Compound & Space group & Method & Result \\
\hline
Sc$_2$IrGa & P4/mmm, #123 & r²SCAN & imaginary dielectric function ε$_2$ (interband only) at 0.5 eV 13; imaginary dielectric function ε$_2$ (interband only) at 0.75 eV 20; imaginary dielectric function ε$_2$ (interband only) at 1 eV 27; imaginary dielectric function ε$_2$ (interband only) at 1.25 eV 32; imaginary dielectric function ε$_2$ (interband only) at 1.5 eV 36; imaginary dielectric function ε$_2$ (interband only) at 2 eV 20 \\
Sc$_5$CuIn$_3$ & P6$_3$/mcm, #193 & r²SCAN & imaginary dielectric function ε$_2$ (interband only) at 0.5 eV 79; imaginary dielectric function ε$_2$ (interband only) at 0.75 eV 45; imaginary dielectric function ε$_2$ (interband only) at 1 eV 37; imaginary dielectric function ε$_2$ (interband only) at 1.25 eV 25; imaginary dielectric function ε$_2$ (interband only) at 1.5 eV 19; imaginary dielectric function ε$_2$ (interband only) at 2 eV 11 \\
BaPdTlPb & Cmc21 & r²SCAN & imaginary dielectric function ε$_2$ (interband only) at 0.5 eV 47; imaginary dielectric function ε$_2$ (interband only) at 0.75 eV 38; imaginary dielectric function ε$_2$ (interband only) at 1 eV 25; imaginary dielectric function ε$_2$ (interband only) at 1.25 eV 16; imaginary dielectric function ε$_2$ (interband only) at 1.5 eV 17; imaginary dielectric function ε$_2$ (interband only) at 2 eV 16 \\
Hf$_4$AuZnN$_2$ & P$\bar{6}$m2, #187 & r²SCAN & imaginary dielectric function ε$_2$ (interband only) at 3 eV 12; imaginary dielectric function ε$_2$ (interband only) at 5 eV 5.1 \\
SrMg$_2$PtSn & I4mm, #107 & r²SCAN & imaginary dielectric function ε$_2$ (interband only) at 3 eV 9.0; imaginary dielectric function ε$_2$ (interband only) at 5 eV 4.9 \\
FrKSb$_3$ & Fmmm, #69 & r2SCAN+rVV10 & imaginary dielectric function ε$_2$ (interband only) at 0.5 eV 6.1; imaginary dielectric function ε$_2$ (interband only) at 0.75 eV 4.3; imaginary dielectric function ε$_2$ (interband only) at 1 eV 8.2; imaginary dielectric function ε$_2$ (interband only) at 1.25 eV 9.3; imaginary dielectric function ε$_2$ (interband only) at 1.5 eV 2.9; imaginary dielectric function ε$_2$ (interband only) at 2 eV 3.6 \\
NiPdTe3 & Cmc21 & r²SCAN & imaginary dielectric function ε$_2$ (interband only) at 3 eV 9.6; imaginary dielectric function ε$_2$ (interband only) at 5 eV 5.3 \\
SrLa$_5$In$_6$ & Immm, #71 & r²SCAN & imaginary dielectric function ε$_2$ (interband only) at 3 eV 8.6; imaginary dielectric function ε$_2$ (interband only) at 5 eV 4.7 \\
BaAgIn3 & I4mm & r²SCAN & imaginary dielectric function ε$_2$ (interband only) at 0.5 eV 19; imaginary dielectric function ε$_2$ (interband only) at 0.75 eV 21; imaginary dielectric function ε$_2$ (interband only) at 1 eV 27; imaginary dielectric function ε$_2$ (interband only) at 1.25 eV 30; imaginary dielectric function ε$_2$ (interband only) at 1.5 eV 31; imaginary dielectric function ε$_2$ (interband only) at 2 eV 13 \\
cubic perovskite BaNbO3 & Pm-3m & r²SCAN & imaginary dielectric function ε$_2$ (interband only) at 0.5 eV 1.2; imaginary dielectric function ε$_2$ (interband only) at 0.75 eV 0.34; imaginary dielectric function ε$_2$ (interband only) at 1 eV 0.14; imaginary dielectric function ε$_2$ (interband only) at 1.25 eV 0.06; imaginary dielectric function ε$_2$ (interband only) at 1.5 eV 0.02; imaginary dielectric function ε$_2$ (interband only) at 2 eV 0.00 \\
Y$_2$NiRu & Fm$\bar{3}$m, #225 & r²SCAN & imaginary dielectric function ε$_2$ (interband only) at 3 eV 13; imaginary dielectric function ε$_2$ (interband only) at 5 eV 8.9 \\
MgAg$_2$Sb & I4/mmm, #139 & r²SCAN & imaginary dielectric function ε$_2$ (interband only) at 0.5 eV 20; imaginary dielectric function ε$_2$ (interband only) at 0.75 eV 31; imaginary dielectric function ε$_2$ (interband only) at 1 eV 34; imaginary dielectric function ε$_2$ (interband only) at 1.25 eV 26; imaginary dielectric function ε$_2$ (interband only) at 1.5 eV 24; imaginary dielectric function ε$_2$ (interband only) at 2 eV 16 \\
Pt$_9$Sn$_2$Ge & P4/mmm, #123 & r²SCAN & imaginary dielectric function ε$_2$ (interband only) at 0.5 eV 12; imaginary dielectric function ε$_2$ (interband only) at 0.75 eV 14; imaginary dielectric function ε$_2$ (interband only) at 1 eV 18; imaginary dielectric function ε$_2$ (interband only) at 1.25 eV 21; imaginary dielectric function ε$_2$ (interband only) at 1.5 eV 25; imaginary dielectric function ε$_2$ (interband only) at 2 eV 39 \\
CaW$_2$Al$_4$ & I4/mmm, #139 & r²SCAN & imaginary dielectric function ε$_2$ (interband only) at 0.5 eV 24; imaginary dielectric function ε$_2$ (interband only) at 0.75 eV 35; imaginary dielectric function ε$_2$ (interband only) at 1 eV 34; imaginary dielectric function ε$_2$ (interband only) at 1.25 eV 22; imaginary dielectric function ε$_2$ (interband only) at 1.5 eV 18; imaginary dielectric function ε$_2$ (interband only) at 2 eV 15 \\
Ag$_7$In$_2$Ga$_2$ & C2/m, #12 & r²SCAN & imaginary dielectric function ε$_2$ (interband only) at 0.5 eV 98; imaginary dielectric function ε$_2$ (interband only) at 0.75 eV 76; imaginary dielectric function ε$_2$ (interband only) at 1 eV 61; imaginary dielectric function ε$_2$ (interband only) at 1.25 eV 45; imaginary dielectric function ε$_2$ (interband only) at 1.5 eV 28; imaginary dielectric function ε$_2$ (interband only) at 2 eV 14 \\
Mg$_{14}$SiBi & Amm2, #38 & r²SCAN & imaginary dielectric function ε$_2$ (interband only) at 0.5 eV 181; imaginary dielectric function ε$_2$ (interband only) at 0.75 eV 110; imaginary dielectric function ε$_2$ (interband only) at 1 eV 73; imaginary dielectric function ε$_2$ (interband only) at 1.25 eV 48; imaginary dielectric function ε$_2$ (interband only) at 1.5 eV 30; imaginary dielectric function ε$_2$ (interband only) at 2 eV 15 \\
Sc$_6$OsTe$_2$ & P$\bar{6}$2m, #189 & r²SCAN & imaginary dielectric function ε$_2$ (interband only) at 0.5 eV 63; imaginary dielectric function ε$_2$ (interband only) at 0.75 eV 29; imaginary dielectric function ε$_2$ (interband only) at 1 eV 34; imaginary dielectric function ε$_2$ (interband only) at 1.25 eV 23; imaginary dielectric function ε$_2$ (interband only) at 1.5 eV 23; imaginary dielectric function ε$_2$ (interband only) at 2 eV 13 \\
SrPd3In2 & P6/mmm & r²SCAN & imaginary dielectric function ε$_2$ (interband only) at 0.5 eV 36; imaginary dielectric function ε$_2$ (interband only) at 0.75 eV 27; imaginary dielectric function ε$_2$ (interband only) at 1 eV 28; imaginary dielectric function ε$_2$ (interband only) at 1.25 eV 31; imaginary dielectric function ε$_2$ (interband only) at 1.5 eV 22; imaginary dielectric function ε$_2$ (interband only) at 2 eV 12 \\
Ca2Cu4AlSi3 & P-4m2 & r²SCAN & imaginary dielectric function ε$_2$ (interband only) at 3 eV 11; imaginary dielectric function ε$_2$ (interband only) at 5 eV 7.3 \\
Ta$_3$Ni$_2$Si & Fd$\bar{3}$m, #227 & r²SCAN & imaginary dielectric function ε$_2$ (interband only) at 3 eV 16; imaginary dielectric function ε$_2$ (interband only) at 5 eV 11 \\
YMg$_2$Au & Cmcm, #63 & r²SCAN & imaginary dielectric function ε$_2$ (interband only) at 3 eV 4.7; imaginary dielectric function ε$_2$ (interband only) at 5 eV 4.9 \\
Ti$_3$ReRh$_2$ & P4/mmm, #123 & r²SCAN & imaginary dielectric function ε$_2$ (interband only) at 3 eV 22; imaginary dielectric function ε$_2$ (interband only) at 5 eV 14 \\
D8m V$_5$Si$_3$ & - & r²SCAN & imaginary dielectric function ε$_2$ (interband only) at 3 eV 14; imaginary dielectric function ε$_2$ (interband only) at 5 eV 7.8 \\
Ba$_2$NiSi$_3$ & Fmmm, #69 & r²SCAN & imaginary dielectric function ε$_2$ (interband only) at 3 eV 11; imaginary dielectric function ε$_2$ (interband only) at 5 eV 8.1 \\